Simulation summary

compound & system & functional & remark & result \\
\hline
gas-phase reaction Co(acac)3 + H2 → CoH(acac)2 + Hacac & acac: acetylacetonato & ωB97M(2)//PBE0-D3(BJ) & not checked against measurements & ΔH(298 K) of reaction 91.4 kJ/mol \\
non-crystalline HfO2 with 6.7 surface OH groups per square nanometer & reaction O-H* + HfCp(NMe2)3 → O-Hf(C5H5)(NMe2)2* + HNMe2 (HfCp(NMe2)3 = (cyclopentadienyl)tris(dimethylamido)hafnium) at a full inhibitor layer of aniline (bound by aniline + OH* → C6H6N* + H2O; 4.2 per nm²), less one molecule per cell,, 1.19 nm² cell & r²SCAN+rVV10 & not checked against measurements; a surface atom is drawn up, over an unknown barrier; one patch of a glass that a learned potential made & reaction energy from the separated reactants to the adsorbed products 0.24 eV; reaction energy including product desorption, relative to the separated reactants 0.35 eV \\